Calculated properties

FeCo4Ir [P4/mmm]
functional: r²SCAN
electronic density of states N(EF) with SO coupling: 0.68 per eV per atom
atomization energy per atom with SOC: 4.97 eV per atom

trigonal PtAg₂ [P3̄m1, #164]
functional: r²SCAN
electronic density of states N(EF) with SO coupling: 0.36 per eV per atom